Crystal & Space group & Theory & Formation energy [eV per atom] \\
\hline
Na₂CuV₂F₁₄ & P1̄ & r2SCAN+U+rVV10 & -2.73 \\
Ag₄Sn₃Se₅ & R3̄m & DFT (PBE) & -0.23 \\
PHF₂ & Cm & r2SCAN+D4 & -1.53 \\
Ce₃In & Pm3̄m & r2SCAN meta-GGA & -0.34 \\
Cs₂NiO₄ & Pnma & r2SCAN+U & -0.87 \\
Ni₆Sb₂O₁₁ & P1̄ & r2SCAN+U & -1.32 \\
LaCuBiSb & P4/nmm & r2SCAN meta-GGA & -0.77 \\
RbCu₂Cl₃ & Cmcm & r2SCAN+rVV10 & -1.18 \\
W₁₀Si₂₀N₄₀Se₃ & C2 & r2SCAN+rVV10 & -1.11 \\
Cs2Li2HfTe4 & C222 & r2SCAN meta-GGA & -1.24 \\
LaHSe & P6̄m2 & r2SCAN meta-GGA & -1.74 \\
Zr₄Ru₅Rh₂As₆ & I4/mmm & DFT (PBE) & -0.73 \\